Calculated properties

La$_{4}$Mg$_{5}$Ca (P2/m, #10) by HSE06 (remark: doubtful: the cell and its end members may not have kept one structure) -> Ca$_{3}$La$_{2}$–Mg$_{3}$La$_{2}$ mixing energy (R$\bar{3}$m endmembers as reference) -19.56 meV atom⁻¹
La$_{4}$Mg$_{3}$Ca$_{3}$ (P2/m, #10) by r2SCAN (remark: doubtful: the cell and its end members may not have kept one structure) -> Ca$_{3}$La$_{2}$–Mg$_{3}$La$_{2}$ mixing energy (R$\bar{3}$m endmembers as reference) -64.36 meV atom⁻¹